With r²SCAN+D3(BJ), we obtain for NbOClBr2 (C2) a cell volume per atom of 25.3 Å^3/atom.
With GGA-PBEsol, we obtain for B4PAs2Sb (Pmm2) a cell volume per atom of 14.1 Å^3/atom.